Calculated properties

compound  symmetry  case  measured  method  remark  result
Ru(0001)-(2×2) with 0.25 ML of O in hcp sites  -  Ti atom (bonded to 4 Cl, and to O and Ru of the surface) of intact adsorbed TiCl4, adsorbed at an areal density of 0.99/nm²  -  r²SCAN on r²SCAN+rVV10 geometries  partly dissociated, with a bond stretched by over 18%; at best metastable, as a reacted form is lower; a bond of the surface opens  ground-state Bader charge of Ti 1.96 e; Bader charge on Ti in the core-hole state, including the charge of the hole 1.62 e; Bader electrons gained by the adsorbate upon core-hole creation (overestimates the charge transfer) 1.18
the first intermediate in the aqueous cleavage of the Ge-O bond of Ge(OH)3-OGe(OH)3 (a cluster model of GeO2) by H2PO4⁻  -  3 further explicit waters, etchant at 1 mol/L, associative path; at this point: adduct  -  ωB97M-V/SMD//B3LYP-D4  -  WBI of the Ge–O bond to the leaving group 0.69; net atomic charge of the germanium centre from intrinsic atomic orbitals 1.73 e; IAO charge q(O) of the leaving atom -0.95 e
interstitial O2 in an amorphous In–Ga–Zn oxide with atomic ratio In:Ga:Zn = 1:3:2  -  site bordering a void, geometry at charge 0: spin-triplet O2, both O atoms without metal bonds  -  DD-PBE0  a learned potential made the glass; not checked against measurements, and a related check on crystals missed; one site in one model  (0/2-) thermodynamic transition level below the conduction band edge 1.37 eV; (0/1-) thermodynamic transition level below the conduction band edge 1.08 eV; (1-/2-) thermodynamic transition level below the conduction band edge 1.67 eV
Pt3Tl2  P63/mmc  r2SCAN structure  -  LAK  -  areal ballistic conductance for transport normal to the (0001) plane 0.0923 ×10¹⁵ S/m²; areal ballistic conductance for transport normal to the (10-10) plane 0.107 ×10¹⁵ S/m²; areal ballistic conductance for transport normal to the (11-20) plane 0.110 ×10¹⁵ S/m²; areal ballistic conductance for transport normal to the (10-11) plane 0.113 ×10¹⁵ S/m²
polar orthorhombic hafnium(IV) oxide  Pca21, orthorhombic  tantalum atom occupying a hafnium lattice site (Ta_Hf), net magnetization 0 μB (q = -3), 1 μB (q = -4)  -  r2SCAN meta-GGA  this method missed its lab check  (3-/4-) thermodynamic transition level above the valence band edge 4.70 eV; (3-/4-) thermodynamic transition level below the conduction band edge 0.23 eV
platinum (111) substrate carrying an adsorbed layer of atomic fluorine  -  slab cell with a surface area of 1.29 nm²  -  harmonic free energies on rev-vdW-DF2  rough, and ignores reactions  thermodynamic equilibrium coverage (T = 200 °C, p = 10 Pa F2) 14.8 per nm²; thermodynamic equilibrium coverage (T = 300 °C, p = 10 Pa F2) 14.8 per nm²; thermodynamic equilibrium coverage (T = 400 °C, p = 10 Pa F2) 14.8 per nm²
gas-phase ion-pair dissociation e⁻ + RuOCl3 → RuOCl2⁺ + Cl⁻ + e⁻  -  -  -  ωB97M-V//ωB97X-D3(BJ)  not checked against measurements  thermochemical onset at 0 K 8.56 eV
O-site N dopant in amorphous InGaZnO (In/Ga/Zn = 3/2/1)  -  O site with d(O–Ga) = 1.97 Å and d(O–In) = 2.12, 2.19, 2.22 Å in the defect-free cell  -  r2SCAN meta-GGA  a learned potential made the glass; not checked against measurements, and a related check on crystals missed; the RPA puts such levels lower in energy; one site in one model  (1+/1-) thermodynamic transition level below the conduction band edge 0.67 eV
polar orthorhombic (Pca21) HfO2 with Mn on 3.12% of the cation sites and compensating vacancies on 1.56% of the O sites  -  stress-free, one quasi-random Hf31MnO63 cell, single domain, axis 1 the long one and 3 along the polarization as counted from fluorite  -  r²SCAN+rVV10  not checked against measurements  piezoelectric coefficient d33 -1.8 pm/V; piezoelectric coefficient d31 -2.3 pm/V; piezoelectric coefficient d32 -2.1 pm/V; piezoelectric coefficient d15 -2.3 pm/V; piezoelectric coefficient d24 6.6 pm/V; clamped-film piezoelectric coefficient d33,f along c -3.17 pm/V
interstitial H in a stack of orthorhombic Hf0.5Zr0.5O2 between W(001) electrodes with 6.0 more O per nm²  -  8.5 Å from the electrode's outer plane at interface 2, in the orthorhombic Hf0.5Zr0.5O2, 7.5×10¹³ per cm²  -  r2SCAN meta-GGA  one site in one model; only one void was searched; not checked against measurements  defect formation energy, E_F set by the metal electrode, μ from the total energy of the H2 molecule 0.98 eV
Si dangling-bond center (•Si≡N3) with its Si replaced by Sb near the interface between SiO2 and the underlying Si3N4  -  z = 2.0 Å into amorphous Si3N4, with z = 0 at interface 1  -  TASK  one site in one model; the defect moves or rebonds away from this site; the same calculation in HSE06 missed its lab check  (0/-2) charge transition level above the VBM of amorphous Si3N4 3.31 eV
elemental silicon (Si)  -  copper substitutional (Cu_Si), charge -2, spin 1/2, about Cs symmetry, nucleus: Si with 1 Cu at 2.27 Å and 3 Si at 2.33 to 2.37 Å, 3.61 Å from the atom with the most spin, mean of 2 alike  -  DD-PBE0 on HSE06 geometries  -  Voronoi spin population of the atom 0.068 electrons
initially bare C-type (bixbyite) Y2O3(111) after HF adsorption to a surface coverage of 9.3 per square nanometer  -  removal of one surface atom as H2O(g), 1.94 nm² slab cell  -  HSE06//r²SCAN+rVV10  not checked against measurements; a rebuilt layer, which a real surface needn't reach; an upper bound  ΔE_removal at the most favorable site found, with any ligands drawn from the surface 0.73 eV
O-site N dopant in amorphous InGaZnO (In/Ga/Zn = 2/1/3)  -  at the oxygen site bound to zinc at 1.98 and 2.08 Å and to indium at 2.17 and 2.22 Å prior to defect formation  -  DD-PBE0  a learned potential made the glass; not checked against measurements, and a related check on crystals missed; one site in one model  (1+/1-) thermodynamic transition level below the conduction band edge 1.16 eV; (1+/1-) thermodynamic transition level above the valence band edge 1.87 eV
intermediate in the aqueous cleavage of the Si-O bond of Si(OH)2(O⁻)-OSiH3 (a cluster model of SiO2 in an alkali) by OH⁻  -  3 further explicit waters, etchant at 1 mol/L, associative path; at this point: adduct  -  ωB97M-V/SMD//B3LYP-D4  continuum solvation is poor at so high a charge  WBI of the Si–O bond to the leaving group 0.46; net atomic charge of the silicon centre from intrinsic atomic orbitals 1.81 e; IAO charge q(O) of the leaving atom -1.06 e
a-Ga-Zn-O (cation ratio Ga:Zn = 2:1)  -  Zn atom (bonded to 4 O; 2.91 Å from the defect) at interstitial H (charge -1; as a hydroxyl; nearest metals Ga at 2.5 Å, Ga at 2.5 Å, Zn at 2.9 Å, Ga at 3.0 Å and Ga at 3.2 Å)  -  r2SCAN meta-GGA  such values missed their lab check; a learned potential made the glass; metals trap two of the electrons, and in HSE06 such forms are almost never as stable as charge +1; includes a lasting rearrangement of the glass  ⁶⁷Zn quadrupolar coupling constant C_Q -35.0 MHz; η_Q 0.34
free-standing (110) slab of polar orthorhombic (Pca21) ZrO2 with 10 cation layers  -  c as the polar axis, unpassivated  -  one-shot HSE06 on r²SCAN+rVV10 orbitals and geometries  not checked against measurements; the k-mesh can miss a band edge  EA (bulk band edge, mean of both faces) 1.25 eV
hafnium zirconate (HfZrO4)  Cmmm, orthorhombic  gold atom occupying a zirconium lattice site (Au_Zr), using elemental reference phases for the atomic chemical potentials  -  HSE06 hybrid DFT  a hybrid suits this metal reservoir poorly; not checked against measurements  defect formation enthalpy with the Fermi energy at midgap 11.78 eV; favoured charge state with the Fermi energy at the middle of the band gap -1 e; formation energy in the +1 charge state with the Fermi level at the valence band maximum 10.91 eV; formation energy in the -1 charge state with the Fermi level at the valence band maximum 14.44 eV; formation energy in the -2 charge state with the Fermi level at the valence band maximum 17.25 eV; formation energy in the -3 charge state with the Fermi level at the valence band maximum 20.73 eV
ferroelectric Pca2_1 Hf0.5Zr0.5O2(111) film sandwiched between Ru(0001) electrodes under short-circuit conditions  -  6 cation planes thick, ordered alloy, at +1% biaxial strain, hcp Ru strained to fit the film, abrupt single-domain model, polarization counted from cubic fluorite, at the interface that the polarization points away from  -  r²SCAN+rVV10  not checked against measurements  areal number density of film O to electrode Ru contacts 10.8 per nm²; min. contact length (film O to electrode Ru) 1.98 Å; average O(film)–Ru(electrode) contact distance 2.17 Å; areal number density of film Zr to electrode Ru contacts 17.3 per nm²; min. contact length (film Zr to electrode Ru) 2.94 Å; average Zr(film)–Ru(electrode) contact distance 3.43 Å
gaseous CHBrI2⁻  -  doublet, anion of: bromodiiodomethane  -  ωB97X-D3(BJ)  -  Hirshfeld charge of the carbon atom -0.19 e; Hirshfeld charge of the hydrogen atom 0.03 e; Hirshfeld charge of the bromine atom -0.13 e; lowest Hirshfeld partial charge on any I atom -0.58 e; maximum I partial atomic charge (Hirshfeld) -0.14 e; net Hirshfeld spin population at the C site 0.44
wurtzite-type Al0.67Sc0.33N with gallium substituted on 16.7% of the cation sites  -  (0001) film, +2% biaxial strain, Al24Sc16Ga8N48 SQS cell, homogeneous polarization switching via the h-BN-like structure  -  DFT-LDA  not checked against measurements  polarisation switching barrier 114.8 meV per formula unit; energy difference between the reversed and initial states at fixed dopant positions 2.9 meV per formula unit
ion-pair production in the gas phase (e + Co(OH)2 → Co(OH)⁺ + OH⁻ + e)  -  -  -  r²SCAN-D4//ωB97X-D3(BJ)  not checked against measurements  thermochemical onset at 0 K 10.75 eV
pristine (100) surface of TiN  -  reaction [C4H9S]* + MoOCl4 → Cl* + [C4H9S]MoOCl3 at a full inhibitor layer of butanethiol (bound by BuSH → C4H9S* + ½ H2; 5.6 per nm²), in-plane cell area 1.78 nm²  -  rev-vdW-DF2//r²SCAN+rVV10  not checked against measurements; from a constrained structure, not a true saddle; the products lie above the transition state; the reference layer relaxed to a lower form; the top may be a constrained point on the way into the layer  transition-state energy referenced to the reactants at infinite separation 1.26 eV
α-quartz SiO2  P3221  As on Si's site next to Hf on Si's site, charge +1  -  r2SCAN meta-GGA  such values missed their lab check  O 1s E_B(defective) − E_B(pristine) in the initial-state picture for an atom 4.2 Å from the defect centre 1.02 eV; Si 2p E_B(defective) − E_B(pristine) in the initial-state picture for an atom 4.7 Å from the defect centre 0.42 eV
added nitrogen atom in amorphous Ta4N5  -  averaged over cells  -  r²SCAN on a learned potential's geometries  a learned potential made the glass; too high, as those sites weren't relaxed in DFT  median energy of its other sites above the most stable 3.94 eV
bare tungsten(110)  -  reaction Ta(NMe2)5 → Ta(NMe2)4* + NMe2* (Ta(NMe2)5 = pentakis(dimethylamido)tantalum) at a full inhibitor layer of butanethiol (bound by BuSH → C4H9* + S* + ½ H2; 2.7 per nm²), less one molecule per cell,, supercell area 1.48 nm², p_gas = 10 Pa  -  transition-state theory on r²SCAN+rVV10  not checked against measurements; a product has no bond to the surface, and might desorb; from a constrained structure, not a true saddle; the inhibitors move aside, over an unknown barrier; with estimated vibrations  log k_b (base 10, backward reaction, s⁻¹) at 250 °C 5.8
rutile-phase TiO2 with 6 substitutional Ge on the Ti sublattice per 8-formula-unit supercell  -  single quasi-random configuration, unstressed, Imm2 (No. 44), undistorted rutile cell axes, a ≤ b  -  DFT (PBEsol)  the same calculation in PBEsol on the r2SCAN+rVV10 structure missed its lab check  ε_∞ along a 5.04; ion-clamped dielectric constant along b 5.04; ε_∞ along c 5.62
an adlayer of NO on Mo(111)  -  1.2 nm² cell  -  r²SCAN+rVV10//rev-vdW-DF2  the surface itself rearranges; at best metastable in rev-vdW-DF2; a forced packing, past saturation  average E_ads at 17.5 adsorbates/nm², negative for exothermic adsorption -2.18 eV
zinc-blende GaAs  F-43m  Mn on Ga's site, in its lowest form at each charge  GaAs (F-43m): defect level above the valence band 0.1 eV (for Mn, acceptor, rounded value)  HSE06 hybrid DFT  -  (0/1-) thermodynamic transition level above the valence band edge 0.07 eV; rate of change with pressure of E_T − E_V for the (0/-1) level 4 meV/GPa; pressure coefficient of the depth of the (0/-1) charge transition level below the conduction band edge 113 meV/GPa
dissociative (e,2e) ionization of gas-phase Co(NH2)2 to NH2⁺ and neutral Co(NH2)  -  -  -  ωB97M-V//ωB97X-D3(BJ)  not checked against measurements; spin-contaminated  thermochemical onset at 0 K 14.57 eV
diamond (carbon)  -  gold substitutional (Au_C), charge q = 0, 2S = 3  -  PBEsol (partly with r²SCAN force constants) + T-matrix and Boltzmann transport  the same calculation in r2SCAN missed its lab check; leaves out scattering by the defect's spin or reorientation; from a small supercell, whose images affect the defect strongly  defect density required to reduce the lattice thermal conductivity by 10% at 300 K 1.4e+18 per cm³; defect density required to reduce the lattice thermal conductivity by 50% at 300 K 1.9e+19 per cm³
gas-phase ion-pair dissociation e⁻ + ZrH2Cl2 → ZrH2Cl⁺ + Cl⁻ + e⁻  -  -  -  r²SCAN-D4//ωB97X-D3(BJ)  not checked against measurements  thermochemical onset at 0 K 9.16 eV